Within HSE06 hybrid DFT, BaO6SrTaZr in P4/nmm, no. 129 is found to have an average volume per atom of 13.9 Å³/atom.

Br12OsS2 in C2/m, no. 12 (at 1.5 GPa) was studied in r²SCAN+rVV10, where its lattice constant a equals 13.46 Å, its length of lattice vector b equals 10.98 Å, its lattice constant c equals 6.078 Å, its ρ_calc equals 4.752 g/cm³, its ⟨dNN⟩ equals 2.339 Å and its minimum first-shell coordination distance d_min of S equals 2.192 Å.